DFT results

La2CuZn3 [Pmm2, #25] by DFT (r2SCAN) => lightness (L*) 84, a* -4, b* value 8, chroma (C*ab) 8
Sc5Au4In [P4/mmm] by DFT (r2SCAN) => mean net atomic charge of Sc from Bader analysis 1.60 e, mean net atomic charge of Au from Bader analysis -1.70 e, mean net atomic charge of In from Bader analysis -1.24 e
Sr2Ir3O9 [I23], 193Ir Mössbauer spectrum by DFT (r2SCAN) => Ir isomer shift relative to Ir metal -0.21 mm/s
Sc3Ir5B2 [P4/mbm] by DFT (r2SCAN) => Sc 3d electron count per atom (filled states) 1.9, mean energy of the filled scandium 3d states measured from the Fermi level -2.77 eV, Ir 5d electron count per atom (filled states) 7.9, mean energy of the filled iridium 5d states measured from the Fermi level -3.49 eV, B 2p electron count per atom (filled states) 2.6, mean energy of the filled boron 2p states measured from the Fermi level -5.32 eV